## rhombohedral Fe$_2$Co$_2$Ni in R3m
r2SCAN results
theoretical E$_{gap}$: 0.00 eV

## orthorhombic Pt$_4$In in Imma, (001) surface plane, film 6.9 angstroms in thickness
HSE06 results
theoretical E$_{gap}$: 0.00 eV

## hexagonal CaPt$_6$B$_2$ in P6/mmm
HSE06 results
theoretical E$_{gap}$: 0.00 eV

## monoclinic KC$_2$N$_2$I in C2/m
HSE06 results
theoretical E$_{gap}$: 5.92 eV

## Ru4GeSi3 in P4/mmm, (110) surface, 10.4 Å film
PBEsol results
theoretical E$_{gap}$: 0.00 eV

## orthorhombic barium manganese fluoride in Cmc2$_1$, (010) surface plane, film 22.6 angstroms in thickness
r2SCAN results
remark: not the ground state; doubtful: two programs disagree under PBEsol
theoretical E$_{gap}$: 2.67 eV

## rhombohedral CdHgZn$_3$Te$_5$ in R3m, (11$\bar{2}$0) surface plane, film 8.8 angstroms in thickness
HISS results
theoretical E$_{gap}$: 2.40 eV

## cubic molybdenum dioxide in Fm$\bar{3}$m, (110) surface plane, film 8.7 angstroms in thickness
HISS results
theoretical E$_{gap}$: 2.90 eV

## monoclinic Ag$_2$In$_2$STe$_2$Se in C2
HSE06 results
theoretical E$_{gap}$: 1.08 eV

## monoclinic RbKSe$_5$ in Cm, (010) surface plane, film 8.4 angstroms in thickness
HLE16 results
theoretical E$_{gap}$: 1.21 eV

## PdNi$_2$P, thin film exposing the (010) face, ~8 Å thick, indexed on the ordered crystal's axes
HSE06 results
theoretical E$_{gap}$: 0.00 eV

## orthorhombic Ca$_2$MgPAs in Cmc2$_1$, (100) surface plane, film 8.4 angstroms in thickness
HISS results
theoretical E$_{gap}$: 1.39 eV